{"formula": "clean TiN(100) surface", "case": "tricarbonyl(trimethylenemethane)ruthenium adsorbed on a full inhibitor layer of 1,2-ethanedithiol (bound by ethanedithiol → C2H5S2* + ½ H2; 3.4 per nm²), 1.78 nm² cell", "xc": "rev-vdW-DF2//r²SCAN+rVV10", "remark": "not checked against measurements; its electronic state is in doubt; the reference layer relaxed to a lower form", "energy of molecular adsorption, with negative values meaning bound [eV]": -0.38}
{"formula": "bare W(110) surface", "case": "tricarbonyl(trimethylenemethane)ruthenium adsorbed on a full inhibitor layer of aniline (bound by aniline → C6H6N* + ½ H2; 2.7 per nm²), less one molecule per cell,, 1.48 nm² cell", "xc": "r²SCAN+rVV10", "remark": "not checked against measurements", "energy of molecular adsorption, with negative values meaning bound [eV]": -3.24}
{"formula": "a-HfO2 with an OH site density of 6.7 sites/nm²", "case": "trimethylindium adsorbed on a full inhibitor layer of (dimethylamino)trimethylsilane (bound by SiMe3(NMe2) + H* → SiC3H9* + C2H7N; 2.5 per nm²), less one molecule per cell,, 1.19 nm² cell", "xc": "optB88-vdW//r²SCAN+rVV10", "remark": "not checked against measurements; one patch of a glass that a learned potential made", "energy of molecular adsorption, with negative values meaning bound [eV]": -1.21}
{"formula": "a-SiO2 with an OH site density of 4.1 sites/nm²", "case": "dicarbonyl(methylcyclopentadienyl)(nitrosyl)molybdenum adsorbed on a full inhibitor layer of acetic acid (bound by AcOH + OH* → C2H3O2* + H2O; 3.4 per nm²), 1.45 nm² cell", "xc": "ωB97M-V//r²SCAN+rVV10", "remark": "not checked against measurements; one patch of a glass that a learned potential made; the slab has a lower form", "energy of molecular adsorption, with negative values meaning bound [eV]": -0.80}
{"formula": "bare Ru(10-10) surface", "case": "tetrakis(dimethylamido)hafnium adsorbed, 0.92 nm² cell", "xc": "optB88-vdW//r²SCAN+rVV10", "remark": "not checked against measurements; crowded by its periodic images; its electronic state is in doubt; r2SCAN+rVV10's magnetism here may be an artefact", "energy of molecular adsorption, with negative values meaning bound [eV]": -4.13}